1. CsNbMoO6 in Ima2: HSE06 hybrid DFT calculated least direct gap 4.27 eV, density 4.83 g/cm³, energy above competing phases 3 meV/atom
2. VMoH4 in P4/mmm, no. 123: r2SCAN meta-GGA net moment 0.00 μB/atom
3. Zr3Pb in Pm-3n, no. 223: r2SCAN meta-GGA volume 22.9 Å³/atom
4. Ba3W2O9 in R-3m, no. 166: r2SCAN meta-GGA calculated band gap 3.16 eV
5. Y2(CN2)3 in C2/m: r2SCAN meta-GGA (remark: without LO-TO splitting) top optical phonon 2087 cm-1
6. SbOBr (antimonyl bromide) in P4/nmm, no. 129: HSE06 with spin-orbit coupling calculated band gap 2.22 eV
7. Mn2Ga2S5 in P-3m1, no. 164: r²SCAN, averaged at 300 K mean hole mass 1.04 mₑ
8. LuScNi2B8 in Amm2: r2SCAN meta-GGA density 6.55 g/cm³, cohesive energy 6.19 eV/atom, states at Fermi level 0.309 per eV per atom
9. TaMoTe2 in P-6: r²SCAN+rVV10 energy of formation -0.22 eV/atom
10. Ca2MgPd2 in Immm, no. 71: DFT (PBEsol) phonon-limited resistivity at 300 K along the best direction 5.79 μΩ cm, ratio of the highest to the lowest resistivity by direction 1.45, resistivity at 300 K of a square wire 8 nm wide 17.2 μΩ cm
11. CaPbHgO4 in P2/m: r2SCAN meta-GGA electronic permittivity 5.67, lowest optical vibration at Γ 50 cm⁻¹, highest vibration at Γ, with the longitudinal shift 536 cm⁻¹, mean frequency of the polar vibrations 131 cm⁻¹
12. KTiIO6 in P312, no. 149: r²SCAN+rVV10 lowest optical vibration 97 cm⁻¹, highest vibration at Γ, with the longitudinal shift 747 cm⁻¹, total width of the hyperbolic ranges 320 cm⁻¹